DFT results

| Crystal | Case | Theory | Remark | Mg 2p3/2 binding energy shift relative to the substrate peak [eV] |
|---|---|---|---|---|
| clean (100) surface of MgO | surface Mg atom (bonded to 5 O, and to W of the adsorbate; level with the adsorbate-free surface's top heavy atom) beside intact adsorbed W(CO)6, at a coverage of 0.71/nm² | HSE06 ΔSCF on r²SCAN+rVV10 geometries | its lab check passed, but had no case like this | 0.66 |